Calculated properties

Task: estimate the PBEsol on HSE06 geometries result for In on Hf's site (charge -1; 0.6 Å into the amorphous HfO2 from the interface; nearest its centre are In at 0.0 Å, O at 2.0 Å and O at 2.0 Å) in a stack of a-HfO2 on a-InGaZn4O7 (remark: atoms' shifts narrowly missed their lab check; one small model of the interface).
Answer: initial-state Zn 2p binding-energy shift caused by the defect (one atom 3.1 Å from the defect's centre, the higher in value of 2 sorts there) -0.24 eV, initial-state O 1s binding-energy shift caused by the defect (one atom 3.1 Å from the defect's centre) -0.15 eV, initial-state Zn 2p binding-energy shift caused by the defect (one atom 3.4 Å from the defect's centre) -0.20 eV, initial-state Hf 4f binding-energy shift caused by the defect (one atom 3.5 Å from the defect's centre) -0.17 eV, initial-state Zn 2p binding-energy shift caused by the defect (one atom 3.5 Å from the defect's centre) -0.18 eV and initial-state O 1s binding-energy shift caused by the defect (one atom 3.6 Å from the defect's centre, the lower in value of 2 sorts there) -0.22 eV